LDA predicts that Ag2CdGeSe2Te2 (#42) (remark: doubtful: it includes the strain energy of another functional's geometry) has an enthalpy of formation of -0.12 eV atom⁻¹.